{"formula": "rhombohedral Cu6As", "sg": "R-3m", "xc": "DFT (r2SCAN)", "nearest neighbours (Cu–Cu) [Å]": 2.38, "nearest neighbours (Cu–As) [Å]": 2.52}
{"formula": "hexagonal Sn2Al3AgSc3", "sg": "P-62m", "xc": "DFT (r2SCAN)", "nearest neighbours (Ag–Al) [Å]": 2.66, "nearest neighbours (Al–Sn) [Å]": 2.78, "nearest neighbours (Sc–Ag) [Å]": 2.84}
{"formula": "monoclinic AlGa3In", "sg": "C2/m", "xc": "DFT (r2SCAN)", "nearest neighbours (Ga–Al) [Å]": 2.57, "nearest neighbours (Ga–Ga) [Å]": 2.58, "nearest neighbours (In–In) [Å]": 3.07}
{"formula": "hexagonal In3ZnHf5", "sg": "P63/mcm", "xc": "DFT (r2SCAN)", "nearest neighbours (Hf–Zn) [Å]": 2.74, "nearest neighbours (Hf–In) [Å]": 2.92, "nearest neighbours (Hf–Hf) [Å]": 2.94}
{"formula": "rhombohedral Rb2TiB2O6", "sg": "R-3m", "xc": "DFT (r2SCAN)", "nearest neighbours (B–O) [Å]": 1.38, "nearest neighbours (Ti–O) [Å]": 1.97, "nearest neighbours (Rb–O) [Å]": 2.83}
{"formula": "tetragonal NdCeLi2O2Te2", "sg": "P4mm", "xc": "DFT (r2SCAN)", "nearest neighbours (Ce–O) [Å]": 2.37, "nearest neighbours (Nd–O) [Å]": 2.37, "nearest neighbours (Li–Te) [Å]": 2.73}
{"formula": "Tl2OsI2Br4", "sg": "C2/m", "xc": "r²SCAN+rVV10", "nearest neighbours (Os–Br) [Å]": 2.48, "nearest neighbours (Os–I) [Å]": 2.69, "nearest neighbours (Tl–Br) [Å]": 3.41}
{"formula": "orthorhombic CuNiHf", "sg": "Cmmm", "xc": "DFT (r2SCAN)", "nearest neighbours (Cu–Cu) [Å]": 2.60, "nearest neighbours (Ni–Cu) [Å]": 2.63, "nearest neighbours (Hf–Cu) [Å]": 2.65, "nearest neighbours (Hf–Ni) [Å]": 2.66}
{"formula": "monoclinic Rh4BaS8", "sg": "C2/m", "xc": "DFT (r2SCAN)", "nearest neighbours (Rh–S) [Å]": 2.28, "nearest neighbours (Ba–S) [Å]": 3.11}
{"formula": "Ho5Ga3", "sg": "P4/ncc", "xc": "DFT (r2SCAN)", "nearest neighbours (Ga–Ga) [Å]": 2.61, "nearest neighbours (Ho–Ga) [Å]": 2.99}
{"formula": "rhombohedral AuPt2PdBa6", "sg": "R3", "xc": "DFT (r2SCAN)", "nearest neighbours (Ba–Pt) [Å]": 3.16, "nearest neighbours (Ba–Pd) [Å]": 3.19, "nearest neighbours (Ba–Au) [Å]": 3.30}
{"formula": "tetragonal Ga2ZnNi5", "sg": "I4/mmm", "xc": "DFT (r2SCAN)", "nearest neighbours (Ni–Ga) [Å]": 2.43, "nearest neighbours (Ni–Ni) [Å]": 2.46, "nearest neighbours (Ni–Zn) [Å]": 2.46}